Compound  Space group  Method  States at Fermi level with spin-orbit coupling [per eV per atom]
Sc4PtAg3  P4/mmm  DFT-r2SCAN  0.66
Ba₄Bi₅As₂  P2/m, No. 10  r2SCAN+rVV10  0.30